Calculated properties

At the PBE level, Li18Pb5Si3 in P3m1 shows an energy of formation of -0.25 eV per atom.

According to PBEsol, orthorhombic Mg₂AgBiO₄ in Pmc2₁ has an energy of formation of -1.54 eV per atom.

According to PBEsol, orthorhombic RbKAl₂F₈ in Cmmm has an energy of formation of -3.38 eV per atom.

At the SevenNet-0 (machine-learned potential) level, tetragonal HfZrO₄ in P4/nbm shows an energy of formation of -3.42 eV per atom.